First-principles data

Zr6RhNi [Pm-3] by HSE06 -> E<sub>f</sub> -0.17 eV per atom
YSc2In3N6 [P-3m1] by WC -> m<sub>e</sub>* 0.34 m0
Rb2NaCaF6 [Fm-3m], at 12 GPa by r2SCAN (remark: without LO-TO splitting) -> highest phonon wavenumber at q = 0 (without LO–TO splitting) 571 1/cm
GaAlP<sub>2</sub> [R3m, rhombohedral] by HSE06 -> wavenumber of the lowest-lying optical phonon at the Brillouin zone centre (negative if imaginary) 74.19 1/cm